Simulation summary

A surface Ta atom (bonded to 10 Ta, and to As of the adsorbate; level with the adsorbate-free surface's top heavy atom) beside reacted AsH3 (split into As (on Ta) and 3 × H (on Ta)) on clean Ta(110) (surface coverage 0.81 nm⁻²) was studied in r2SCAN+rVV10 (remark: other products may be lower), where its smallest bond length d(Ta–Ta) equals 2.76 Å, its longest Ta-Ta bond distance equals 3.54 Å and its Ta–As(ads) bond length equals 2.54 Å.